reaction Al(N(CH3)2)(CH3)* → Al(CH3)* + N(CH3)2* on W(110) / harmonic transition-state theory on RPBE//rev-vdW-DF2 / log10 of the forward rate constant in s⁻¹ (200 °C): 9.7 / log10 of the forward rate constant in s⁻¹ (300 °C): 10.2 / log10 of the forward rate constant in s⁻¹ (400 °C): 10.5 / log10 of the backward rate constant in s⁻¹ (300 °C, per site at unit coverages): 7.6
α-GaN, Al_Ga-Nᵢ complex, charge +1, spin 1, about Cs symmetry, nucleus: Ga with 4 N at 1.90 to 1.98 Å, 2.68 Å from the atom with the most spin / DD-PBE0 on HSE06 geometries / quadrupole coupling eQVzz/h of ⁶⁹Ga: 47.0 MHz / net spin on the atom (in its Voronoi cell): 0.033 electrons
amorphous InGaZnO4 of low density (5.53 g/cm³), O atom (bonded to 1 Ga and 2 Zn; 3.65 Å from the defect) at an O vacancy holding one H (charge +1; as H on metal; the missing O was bonded to 1 In and 2 Ga; nearest metals Ga at 1.8 Å, Ga at 1.8 Å, In at 2.2 Å, Zn at 3.4 Å and In at 3.4 Å) / LAK on r2SCAN geometries (remark: such values missed their lab check; a learned potential made the glass) / quadrupole coupling C_Q of ¹⁷O: 4.24 MHz
Hf₀.₅Zr₀.₅O₂ (Pca2₁) doped with Ti at 25% of the cation sublattice, no applied stress, one quasirandom Hf₁₂Zr₁₂Ti₈O₆₄ supercell, single-domain homogeneous reversal, Pbcm-mediated, O crossing from one side of the cation planes to the other / LDA (remark: not checked against measurements) / switching barrier: 101.4 meV per formula unit / energy of the reversed state relative to the start, with the dopants left in place: -1.2 meV per formula unit / spontaneous polarization (half the charge switched along c): 67.7 μC/cm²
SiHMe3 adsorbed on bare Ti(0001), adsorbed as the whole molecule, 0.84 per square nanometre / r2SCAN+rVV10 (remark: the slab's magnetism is unchecked; the slab's magnetism is probably much exaggerated; at best metastable, as a reacted form is lower in r2SCAN+rVV10; some Bader basins are ill defined) / net Bader charge on the adsorbate: -0.32 e
aqueous half-reaction [Cu(OH)3(H2O)]⁻ + H⁺ + e⁻ ⇌ [Cu(OH)2]⁻ + 2 H2O / ωB97M-V/SMD//B3LYP-D4 with no outer waters (remark: this method missed its lab check; the method's mean absolute error on like measurements is 0.49 V) / standard reduction potential vs SHE: 1.08 V
Mn at the Cu(111)/α-quartz SiO₂(0001) coincidence interface with O-terminated SiO₂, areal solute density 1/0.66 nm⁻², commensurate 4:1 surface cells, θ = 0°, ε(SiO₂) = 2.8%, 2.8% / r²SCAN (remark: this method missed its lab check; an idealized interface, with no sites tried inside the SiO2; the fracture surfaces are metastable; the conductor would break within itself first; the bare oxygen-rich face may have a lower form) / Rice-Wang change in the work of separation per solute atom (negative if embrittling) (solute on the Cu fracture surface): 0.96 eV / change in the work of separation per area (solute on the Cu fracture surface): 0.23 J/m²
elementary step cyclo[CCH(O)CH₂CH₂CHCHCH₂CH₂]* → cyclo[CCH(O)CH₂CH₂CCHCH₂CH₂]* + H* on the Ir(111) surface / r2SCAN+rVV10//rev-vdW-DF2 (remark: not checked against measurements) / reaction energy (each species adsorbed separately): -0.56 eV